DFT results

The neutral Al vacancy (V_Al) (site 3 of 3) in tetragonal Al4GaAg3La2 [P-4m2, No. 115] (30-atom cell, from the pure elements) was studied in SCAN+rVV10 (remark: doubtful: it includes the strain energy of another functional's geometry), where its formation energy equals 1.85 eV. Ga substituting for Si (Ga_Si) in δ-Al3FeSi2 [Pbcn, No. 60] (1 in 8) was studied in r2SCAN+rVV10, where its substitution energy equals 0.17 eV. A (100)-oriented surface of monoclinic MgSbSe2I [C2/m, No. 12] (19.8 Å film) was studied in r²SCAN, where its theoretical band gap equals 1.17 eV. Within r²SCAN, cubic BeO (beryllium monoxide) [Pm-3n, No. 223] is found to have a theoretical widest gap near the Fermi level of 5.795 eV and a theoretical gap between filled and empty levels of 5.795 eV. Experimentally, BeO (P63mc) has a band gap of 10.6 eV.